Simulation summary

When a neutral Zn vacancy defect in CuO2Zn [#156] (vs. pure elements, 36 atoms/cell) is calculated with LDA (remark: doubtful: it includes the strain energy of another functional's geometry), the defect formation enthalpy ΔHf is 5.07 eV.
We ran PET-OMat-S (machine-learned potential) on a neutral Al vacancy defect in B3 AlSb (Sb-rich environment, 32 atoms per supercell) and found that its defect formation enthalpy ΔHf is 2.28 eV.
We ran MEAM (force field) on a neutral lattice vacancy in fcc Co (vs. pure elements, 27 atoms/cell) and found that its defect formation enthalpy ΔHf is 1.49 eV. As measured, Co (fcc, Fm-3m) has a vacancy formation energy of 1.25 eV (polycrystal, 833 to 1333 K, inferred from quenched-in internal friction, attribution to single vacancies uncertain, quenching).
We ran GGA-PBE on a neutral Cu-on-Ni antisite in Al3CuNi2 [#65] (vs. pure elements, 24 atoms/cell) (remark: doubtful: it includes the strain energy of another functional's geometry) and found that its defect formation enthalpy ΔHf is 1.02 eV.
We ran PET-MAD-S 1.6 (machine-learned potential) on a neutral Cu vacancy defect (8-fold site) in Al4Cu3Ni [#47] (vs. pure elements, 32 atoms/cell) and found that its defect formation enthalpy ΔHf is 0.12 eV.
We ran rSCAN on a neutral Ge-on-Hf antisite in GeHfO4 [#15] (vs. pure elements, 24 atoms/cell) (remark: doubtful: it includes the strain energy of another functional's geometry) and found that its defect formation enthalpy ΔHf is 8.67 eV.
We ran LDA on a neutral Al-on-Ga antisite in AlGaN2 [#166] (vs. pure elements, 28 atoms/cell) (remark: doubtful: it includes the strain energy of another functional's geometry) and found that its defect formation enthalpy ΔHf is -2.44 eV.
We ran r2SCAN+D3(BJ) on a neutral Na vacancy defect in tetragonal BH4Na [#137] (vs. pure elements, 24 atoms/cell) (remark: doubtful: it includes the strain energy of another functional's geometry) and found that its defect formation enthalpy ΔHf is 4.73 eV.
We ran GGA-PBE on a neutral O vacancy defect (3-fold site) in BaO6PbZr2 [#38] (vs. pure elements, 30 atoms/cell) and found that its defect formation enthalpy ΔHf is 4.96 eV.
When a neutral Ni-on-B antisite in LaNi2B2C [I4/mmm] (30-atom cell, from the pure elements) is calculated with GGA-PBEsol, the defect formation enthalpy ΔHf is 1.93 eV.
When a neutral H interstitial defect in Rh [#225] (vs. pure elements, 27 atoms/cell) is calculated with GGA-PBEsol, the defect formation enthalpy ΔHf is 0.07 eV.
We ran PET-OMAD-S (machine-learned potential) on a neutral Ga-on-Sb antisite (next to 3 Al and 1 Ga) in Al5As4GaSb2 [#1] (vs. pure elements, 24 atoms/cell) and found that its defect formation enthalpy ΔHf is 1.71 eV.